Relaxed structures from a DFT study of these cases:
- cleavage on the (110) plane of VN (Fm-3m)
- the (110) surface of VN (Fm-3m); cut between atomic planes 1.45 Å apart, with V and N outermost on both sides

They can include metastable forms, forms that only their symmetry keeps from distorting, and reference structures, such as a clean host or a free molecule. Many lattices were held, and may come from another functional. Learned potentials proposed many of the starting structures, and made any amorphous part.

The crystal (VN), relaxed in r2SCAN with the lattice free:
{"group": "Fm-3m", "cell": {"a": 4.099}, "sites": [["N", "4b", 0, 0, 0.5], ["V", "4a", 0, 0, 0]]}

A slab (11 N and 11 V atoms), relaxed in r2SCAN with the first 6 atoms held:
22
Lattice="2.8987 0 0 0 4.0993 0 0 0 27" pbc="T T F"
V 0 0 12.047
N 0 2.05 12.047
N 1.449 0 13.497
V 1.449 2.05 13.497
V 0 0 14.946
N 0 2.05 14.946
N 0 2.05 6.186
V 0 0 6.46
V 1.449 2.05 7.49
N 1.449 0 7.696
N 0 2.05 9.082
V 0 0 9.204
V 1.449 2.05 10.549
N 1.449 0 10.599
N 1.449 0 16.394
V 1.449 2.05 16.444
V 0 0 17.789
N 0 2.05 17.911
N 1.449 0 19.297
V 1.449 2.05 19.504
V 0 0 20.533
N 0 2.05 20.807

A slab (11 N and 11 V atoms), relaxed in r2SCAN with the first 6 atoms held:
22
Lattice="2.8987 0 0 0 4.0993 0 0 0 27" pbc="T T F"
V 2.898 0.002 12.046
N 2.898 2.051 12.046
N 1.449 0.002 13.496
V 1.449 2.051 13.496
V 2.898 0.002 14.945
N 2.898 2.051 14.945
N 2.898 2.08 6.209
V 2.898 0.025 6.488
V 1.449 2.049 7.522
N 1.449 4.098 7.732
N 2.898 2.083 9.099
V 2.898 0.092 9.258
V 1.449 1.911 10.544
N 1.449 3.995 10.623
N 1.449 0.108 16.368
V 1.449 2.192 16.447
V 2.898 4.011 17.733
N 2.898 2.02 17.892
N 1.449 0.004 19.26
V 1.449 2.054 19.47
V 2.898 4.078 20.504
N 2.898 2.023 20.782

A slab (11 N and 11 V atoms, net moment 2.1 μB), relaxed in r2SCAN with the first 6 atoms held:
22
Lattice="2.8987 0 0 0 4.0993 0 0 0 27" pbc="T T F"
V 0 0 12.047
N 0 2.05 12.047
N 1.449 0 13.497
V 1.449 2.05 13.497
V 0 0 14.946
N 0 2.05 14.946
N 0 2.05 6.172
V 0 0 6.43
V 1.449 2.05 7.493
N 1.449 0 7.681
N 0 2.05 9.088
V 0 0 9.204
N 1.449 0 10.6
V 1.449 2.05 10.553
N 1.449 0 16.393
V 1.449 2.05 16.441
V 0 0 17.789
N 0 2.05 17.905
N 1.449 0 19.312
V 1.449 2.05 19.501
V 0 0 20.563
N 0 2.05 20.822

A slab (11 N and 11 V atoms, net moment 5.5 μB), relaxed in r2SCAN with the first 6 atoms held:
22
Lattice="2.8987 0 0 0 4.0993 0 0 0 27" pbc="T T F"
V 2.898 0.002 12.046
N 2.898 2.051 12.046
N 1.449 0.002 13.496
V 1.449 2.051 13.496
V 2.898 0.002 14.945
N 2.898 2.051 14.945
N 2.898 2.071 6.174
V 2.898 0.014 6.415
V 1.449 2.058 7.527
N 1.449 0.013 7.657
V 2.898 0.06 9.139
N 2.898 2.085 9.109
V 1.449 2.004 10.548
N 1.449 4.076 10.568
V 1.449 2.004 16.443
N 1.449 4.076 16.424
V 2.898 0.06 17.852
N 2.898 2.085 17.882
N 1.449 0.013 19.334
V 1.449 2.058 19.465
V 2.898 0.014 20.576
N 2.898 2.071 20.817

A slab (11 N and 11 V atoms, net moment 1.6 μB), relaxed in r2SCAN with the first 6 atoms held:
22
Lattice="2.8987 0 0 0 4.0993 0 0 0 27" pbc="T T F"
N 2.898 2.049 12.046
V 2.898 4.099 12.046
V 1.449 2.049 13.496
N 1.449 4.099 13.496
N 2.898 2.049 14.945
V 2.898 4.099 14.945
N 2.898 2.049 6.12
V 2.898 4.099 6.372
V 1.449 2.049 7.45
N 1.449 4.099 7.634
N 2.898 2.049 9.034
V 2.898 4.099 9.197
V 1.449 2.049 10.502
N 1.449 4.099 10.603
N 1.449 4.099 16.388
V 1.449 2.049 16.49
V 2.898 4.099 17.794
N 2.898 2.049 17.958
N 1.449 4.099 19.357
V 1.449 2.049 19.541
V 2.898 4.099 20.62
N 2.898 2.049 20.871

The crystal (VN), relaxed in PBEsol with the lattice free:
{"group": "Fm-3m", "cell": {"a": 4.073}, "sites": [["N", "4b", 0, 0, 0.5], ["V", "4a", 0, 0, 0]]}

The crystal (VN), relaxed in RPBE with the lattice free:
{"group": "Fm-3m", "cell": {"a": 4.141}, "sites": [["N", "4b", 0, 0, 0.5], ["V", "4a", 0, 0, 0]]}
